Simulation summary

Within a mean-field microkinetic model on RPBE//rev-vdW-DF2 (worse than guessing on published processes), thermal ALD of Ru on Ru(0001) from Ru(CH2CHCH2)2(cod), then O2, then H2 (doses: 10 Pa for 2 s then 100 Pa for 10 s then 100 Pa for 10 s, with 5 s purges, cod: 1,5-cyclooctadiene) (remark: this model missed its lab check; the model has no sink for the precursor's carbon, so any that stays limits growth; no growth of Ru, with solid RuO2 favoured; that may be false, as this functional puts deposition too far uphill) is found to have a net Ru growth per cycle (100 °C) of 0.00 atoms/nm².